{"compound": "nickel cluster (n = 4) on a graphene support", "system": "lowest-energy geometry found, no chemical reaction with the support", "method": "r2SCAN+rVV10", "remark": "this method missed its lab check", "E_b = [n E_adatom/slab − E_cluster/slab − (n − 1) E_slab]/n [eV]": 1.28, "E_(N−1) + E_1 − E_N (adsorbed clusters and isolated adatom) [eV]": 1.94, "formation energy per atom with respect to bulk metal [eV]": 2.38, "E_bind per atom, free-atom reference (positive = stable) [eV]": 2.47, "energy to split into supported clusters of 2 and 2 atoms [eV]": 2.40}
{"compound": "a 4-atom Sb cluster on W(110)", "system": "lowest form found, unreacted with the surface", "method": "GGA-PBEsol", "remark": "the same calculation in r2SCAN+rVV10 missed its lab check; a much lower form may have been missed; a larger cell may hold a lower, longer shape", "E_b = [n E_adatom/slab − E_cluster/slab − (n − 1) E_slab]/n [eV]": -0.16, "E_(N−1) + E_1 − E_N (adsorbed clusters and isolated adatom) [eV]": -0.22, "E_bind per atom, free-atom reference (positive = stable) [eV]": 4.90, "energy to split into supported clusters of 2 and 2 atoms [eV]": -0.27}
{"compound": "a 4-atom W cluster on Cu(100)", "system": "lowest form found, unreacted with the surface", "method": "RPBE", "remark": "the same calculation in r2SCAN+rVV10 missed its lab check", "E_b = [n E_adatom/slab − E_cluster/slab − (n − 1) E_slab]/n [eV]": 2.39, "E_(N−1) + E_1 − E_N (adsorbed clusters and isolated adatom) [eV]": 3.37, "formation energy per atom with respect to bulk metal [eV]": 2.29, "E_bind per atom, free-atom reference (positive = stable) [eV]": 5.36, "energy to split into supported clusters of 2 and 2 atoms [eV]": 3.15}
{"compound": "a 6-atom Ti cluster on bare TiC(100)", "system": "lowest form found, unreacted with the surface", "method": "RPBE", "remark": "the same calculation in r2SCAN+rVV10 missed its lab check; a larger cell may hold a lower, longer shape; rests on an intact structure that is metastable against reacting with the surface", "E_b = [n E_adatom/slab − E_cluster/slab − (n − 1) E_slab]/n [eV]": 0.55, "formation energy per atom with respect to bulk metal [eV]": 0.69, "E_bind per atom, free-atom reference (positive = stable) [eV]": 4.12, "energy to split into supported clusters of 4 and 2 atoms [eV]": 0.84, "energy to split into supported clusters of 3 and 3 atoms [eV]": 0.68}
{"compound": "cluster of 6 Ru atoms on TiN(111) where the next N layer is replaced in full by O", "system": "lowest-energy geometry found, no chemical reaction with the support", "method": "RPBE", "remark": "the same calculation in r2SCAN+rVV10 missed its lab check; an idealized termination", "E_b = [n E_adatom/slab − E_cluster/slab − (n − 1) E_slab]/n [eV]": 1.63, "E_(N−1) + E_1 − E_N (adsorbed clusters and isolated adatom) [eV]": 3.19, "formation energy per atom with respect to bulk metal [eV]": 2.24, "E_bind per atom, free-atom reference (positive = stable) [eV]": 3.74, "energy to split into supported clusters of 3 and 3 atoms [eV]": 5.28}
{"compound": "a 4-atom Sn cluster on Mo(110)", "system": "lowest form found, unreacted with the surface", "method": "r2SCAN+rVV10", "remark": "this method missed its lab check", "E_b = [n E_adatom/slab − E_cluster/slab − (n − 1) E_slab]/n [eV]": 0.13, "E_(N−1) + E_1 − E_N (adsorbed clusters and isolated adatom) [eV]": 0.16, "E_bind per atom, free-atom reference (positive = stable) [eV]": 4.78, "energy to split into supported clusters of 2 and 2 atoms [eV]": 0.11}
{"compound": "Sn_6 supported on non-terminated Si(100) with a p(2×2) buckled-dimer structure", "system": "lowest-energy geometry found, no chemical reaction with the support", "method": "GGA-PBEsol", "remark": "the same calculation in r2SCAN+rVV10 missed its lab check; may include a change of the surface itself; a larger cell may hold a lower, longer shape; the flat form isn't level", "E_b = [n E_adatom/slab − E_cluster/slab − (n − 1) E_slab]/n [eV]": 0.32, "E_(N−1) + E_1 − E_N (adsorbed clusters and isolated adatom) [eV]": -0.05}
{"compound": "a 3-atom Ru cluster on bare C54-TiSi2(001)", "system": "lowest form found, including any reaction with the surface", "method": "RPBE", "remark": "the same calculation in r2SCAN+rVV10 missed its lab check; may include a change of the surface itself; it reacts with the surface, and a lower structure may well be missing; the thin slab distorts; the surface is metastable, as it has a lower form", "E_b = [n E_adatom/slab − E_cluster/slab − (n − 1) E_slab]/n [eV]": -0.41, "formation energy per atom with respect to bulk metal [eV]": -0.17, "E_bind per atom, free-atom reference (positive = stable) [eV]": 6.15}
{"compound": "adsorbed ruthenium cluster of 6 atoms on clean AlN(10-10)", "system": "lowest-energy geometry found, no chemical reaction with the support", "method": "r2SCAN+rVV10", "remark": "this method missed its lab check; a larger cell may hold a lower, longer shape; the program warned about an electronic state; the flat form isn't level", "E_b = [n E_adatom/slab − E_cluster/slab − (n − 1) E_slab]/n [eV]": 1.71, "E_(N−1) + E_1 − E_N (adsorbed clusters and isolated adatom) [eV]": 2.72, "formation energy per atom with respect to bulk metal [eV]": 1.93, "E_bind per atom, free-atom reference (positive = stable) [eV]": 4.74, "energy to split into supported clusters of 4 and 2 atoms [eV]": 2.90, "energy to split into supported clusters of 3 and 3 atoms [eV]": 3.56}
{"compound": "2-atom Sn nanocluster on the hydroxylated α-Al2O3(0001) surface carrying 15.3 bridging OH per nm²", "system": "lowest-energy geometry found, no chemical reaction with the support", "method": "r2SCAN+rVV10", "remark": "this method missed its lab check", "E_b = [n E_adatom/slab − E_cluster/slab − (n − 1) E_slab]/n [eV]": 0.70, "E_(N−1) + E_1 − E_N (adsorbed clusters and isolated adatom) [eV]": 1.39, "E_bind per atom, free-atom reference (positive = stable) [eV]": 2.07}
{"compound": "a 2-atom Pd cluster on bare NiSi(010), in the setting Pnma, whose b is the shortest axis", "system": "lowest form found, including any reaction with the surface", "method": "RPBE", "remark": "the same calculation in r2SCAN+rVV10 missed its lab check; may include a change of the surface itself; it reacts with the surface, and a lower structure may well be missing; the thin slab distorts; the surface is metastable, as it has a lower form", "E_b = [n E_adatom/slab − E_cluster/slab − (n − 1) E_slab]/n [eV]": 0.01, "E_bind per atom, free-atom reference (positive = stable) [eV]": 4.04}
{"compound": "a 3-atom Mo cluster on α-cristobalite SiO2(101) with 4.9 Cl per nm²", "system": "lowest form found, unreacted with the surface", "method": "r2SCAN+rVV10", "remark": "this method missed its lab check; rests on an intact structure that is metastable against reacting with the surface", "E_b = [n E_adatom/slab − E_cluster/slab − (n − 1) E_slab]/n [eV]": 1.42, "E_(N−1) + E_1 − E_N (adsorbed clusters and isolated adatom) [eV]": 1.73, "formation energy per atom with respect to bulk metal [eV]": 4.33, "E_bind per atom, free-atom reference (positive = stable) [eV]": 1.66}
{"compound": "Ni_6 cluster on 1L-WS2", "system": "lowest-energy geometry found, no chemical reaction with the support", "method": "HSE06+D3(BJ)//r2SCAN+rVV10", "remark": "the same calculation in r2SCAN+rVV10 missed its lab check; the program warned about an electronic state", "E_b = [n E_adatom/slab − E_cluster/slab − (n − 1) E_slab]/n [eV]": 0.14}
{"compound": "Pt_6 cluster on the clean W-terminated WC(0001) surface", "system": "lowest-energy geometry found, no chemical reaction with the support", "method": "r2SCAN+rVV10", "remark": "this method missed its lab check; a larger cell may hold a lower, longer shape", "E_b = [n E_adatom/slab − E_cluster/slab − (n − 1) E_slab]/n [eV]": 0.15, "E_(N−1) + E_1 − E_N (adsorbed clusters and isolated adatom) [eV]": 0.28, "formation energy per atom with respect to bulk metal [eV]": -0.74, "E_bind per atom, free-atom reference (positive = stable) [eV]": 6.85, "energy to split into supported clusters of 4 and 2 atoms [eV]": 0.41, "energy to split into supported clusters of 3 and 3 atoms [eV]": 0.40}
{"compound": "adsorbed ruthenium cluster of 2 atoms on clean InP(110)", "system": "putative ground state, reactive adsorption included", "method": "rev-vdW-DF2", "remark": "the same calculation in r2SCAN+rVV10 missed its lab check; an atom lies within the surface; may include a change of the surface itself; it reacts with the surface, and a lower structure may well be missing", "E_b = [n E_adatom/slab − E_cluster/slab − (n − 1) E_slab]/n [eV]": 0.89}
{"compound": "a 6-atom Mo cluster on monolayer 1T-HfS2", "system": "lowest form found, unreacted with the surface", "method": "rev-vdW-DF2", "remark": "the same calculation in r2SCAN+rVV10 missed its lab check; rests on an intact structure that is metastable against reacting with the surface", "E_b = [n E_adatom/slab − E_cluster/slab − (n − 1) E_slab]/n [eV]": 0.49, "E_(N−1) + E_1 − E_N (adsorbed clusters and isolated adatom) [eV]": 0.94, "formation energy per atom with respect to bulk metal [eV]": 2.18, "E_bind per atom, free-atom reference (positive = stable) [eV]": 4.58, "energy to split into supported clusters of 4 and 2 atoms [eV]": 1.84, "energy to split into supported clusters of 3 and 3 atoms [eV]": 2.63}
{"compound": "6-atom Ru cluster on the Ta(110) surface", "system": "lowest-energy geometry found, no chemical reaction with the support", "method": "GGA-PBEsol", "remark": "the same calculation in r2SCAN+rVV10 missed its lab check", "E_b = [n E_adatom/slab − E_cluster/slab − (n − 1) E_slab]/n [eV]": -0.05, "E_(N−1) + E_1 − E_N (adsorbed clusters and isolated adatom) [eV]": -0.05, "formation energy per atom with respect to bulk metal [eV]": 0.09, "E_bind per atom, free-atom reference (positive = stable) [eV]": 7.68, "energy to split into supported clusters of 4 and 2 atoms [eV]": 0.08, "energy to split into supported clusters of 3 and 3 atoms [eV]": 0.12}
{"compound": "a 6-atom Ir cluster on bare β-Si3N4(0001)", "system": "lowest form found, unreacted with the surface", "method": "HSE06+D3(BJ)//r2SCAN+rVV10", "remark": "the same calculation in r2SCAN+rVV10 missed its lab check; the surface is metastable, as it has a lower form", "E_b = [n E_adatom/slab − E_cluster/slab − (n − 1) E_slab]/n [eV]": 0.22, "E_bind per atom, free-atom reference (positive = stable) [eV]": 6.00, "energy to split into supported clusters of 4 and 2 atoms [eV]": 0.05}
{"compound": "adsorbed molybdenum cluster of 4 atoms on clean RuAl(110)", "system": "lowest-energy geometry found, no chemical reaction with the support", "method": "GGA-PBEsol", "remark": "the same calculation in r2SCAN+rVV10 missed its lab check", "E_b = [n E_adatom/slab − E_cluster/slab − (n − 1) E_slab]/n [eV]": 0.25, "E_(N−1) + E_1 − E_N (adsorbed clusters and isolated adatom) [eV]": 0.42, "formation energy per atom with respect to bulk metal [eV]": 1.18, "E_bind per atom, free-atom reference (positive = stable) [eV]": 5.94, "energy to split into supported clusters of 2 and 2 atoms [eV]": 1.09}
{"compound": "a 6-atom Ru cluster on bare MgO(100)", "system": "lowest form found, unreacted with the surface", "method": "r2SCAN+rVV10", "remark": "this method missed its lab check", "E_b = [n E_adatom/slab − E_cluster/slab − (n − 1) E_slab]/n [eV]": 2.68, "E_(N−1) + E_1 − E_N (adsorbed clusters and isolated adatom) [eV]": 3.97, "formation energy per atom with respect to bulk metal [eV]": 2.66, "E_bind per atom, free-atom reference (positive = stable) [eV]": 4.01, "energy to split into supported clusters of 4 and 2 atoms [eV]": 5.14, "energy to split into supported clusters of 3 and 3 atoms [eV]": 5.12}
{"compound": "ZnO(10-10)-supported Cu_4 (clean surface, wurtzite phase)", "system": "lowest-energy geometry found, no chemical reaction with the support", "method": "GGA-PBEsol", "remark": "the same calculation in r2SCAN+rVV10 missed its lab check; the flat form isn't level", "E_b = [n E_adatom/slab − E_cluster/slab − (n − 1) E_slab]/n [eV]": 0.91, "E_(N−1) + E_1 − E_N (adsorbed clusters and isolated adatom) [eV]": 1.21, "formation energy per atom with respect to bulk metal [eV]": 1.24, "E_bind per atom, free-atom reference (positive = stable) [eV]": 2.83, "energy to split into supported clusters of 2 and 2 atoms [eV]": 0.99}
{"compound": "2-atom Ni cluster on the Ag(111) surface", "system": "lowest-energy geometry found, no chemical reaction with the support", "method": "r2SCAN+rVV10", "remark": "this method missed its lab check", "E_b = [n E_adatom/slab − E_cluster/slab − (n − 1) E_slab]/n [eV]": 0.27, "E_(N−1) + E_1 − E_N (adsorbed clusters and isolated adatom) [eV]": 0.54, "formation energy per atom with respect to bulk metal [eV]": 1.97, "E_bind per atom, free-atom reference (positive = stable) [eV]": 2.88}
{"compound": "Cu_2 cluster on the clean m-ZrO2(-111) surface", "system": "lowest-energy geometry found, no chemical reaction with the support", "method": "r2SCAN+rVV10", "remark": "this method missed its lab check", "E_b = [n E_adatom/slab − E_cluster/slab − (n − 1) E_slab]/n [eV]": 0.84, "E_(N−1) + E_1 − E_N (adsorbed clusters and isolated adatom) [eV]": 1.68, "formation energy per atom with respect to bulk metal [eV]": 1.67, "E_bind per atom, free-atom reference (positive = stable) [eV]": 2.47}
{"compound": "adsorbed rhodium cluster of 2 atoms on clean ZrN(100)", "system": "lowest-energy geometry found, no chemical reaction with the support", "method": "RPBE", "remark": "the same calculation in r2SCAN+rVV10 missed its lab check", "E_b = [n E_adatom/slab − E_cluster/slab − (n − 1) E_slab]/n [eV]": 0.22, "E_(N−1) + E_1 − E_N (adsorbed clusters and isolated adatom) [eV]": 0.44, "formation energy per atom with respect to bulk metal [eV]": 0.83, "E_bind per atom, free-atom reference (positive = stable) [eV]": 4.15}
{"compound": "adsorbed Ni cluster of size n = 2 on an isolated MoS2 monolayer with a 1/16 fraction of S vacancies in its top S plane", "system": "lowest-energy geometry found, no chemical reaction with the support", "method": "rev-vdW-DF2", "remark": "the same calculation in r2SCAN+rVV10 missed its lab check; each separated part has a vacancy of its own", "E_b = [n E_adatom/slab − E_cluster/slab − (n − 1) E_slab]/n [eV]": -0.56, "E_(N−1) + E_1 − E_N (adsorbed clusters and isolated adatom) [eV]": -1.11}
{"compound": "a 3-atom Sn cluster on monolayer WSe2", "system": "lowest form found, unreacted with the surface", "method": "r2SCAN+rVV10", "remark": "this method missed its lab check", "E_b = [n E_adatom/slab − E_cluster/slab − (n − 1) E_slab]/n [eV]": 1.19, "E_(N−1) + E_1 − E_N (adsorbed clusters and isolated adatom) [eV]": 1.92, "E_bind per atom, free-atom reference (positive = stable) [eV]": 2.17}
{"compound": "Mo_6 on clean rutile TiO2(110)", "system": "lowest-energy geometry found, no chemical reaction with the support", "method": "GGA-PBEsol", "remark": "the same calculation in r2SCAN+rVV10 missed its lab check; depends on the slab's thickness", "E_b = [n E_adatom/slab − E_cluster/slab − (n − 1) E_slab]/n [eV]": 2.01, "E_(N−1) + E_1 − E_N (adsorbed clusters and isolated adatom) [eV]": 1.94, "formation energy per atom with respect to bulk metal [eV]": 1.94, "E_bind per atom, free-atom reference (positive = stable) [eV]": 5.18, "energy to split into supported clusters of 4 and 2 atoms [eV]": 2.97, "energy to split into supported clusters of 3 and 3 atoms [eV]": 3.88}
{"compound": "5-atom Bi cluster on the Ru(0001) surface", "system": "lowest-energy geometry found, no chemical reaction with the support", "method": "RPBE", "remark": "the same calculation in r2SCAN+rVV10 missed its lab check", "E_b = [n E_adatom/slab − E_cluster/slab − (n − 1) E_slab]/n [eV]": -0.01, "E_bind per atom, free-atom reference (positive = stable) [eV]": 3.59, "energy to split into supported clusters of 3 and 2 atoms [eV]": -0.26}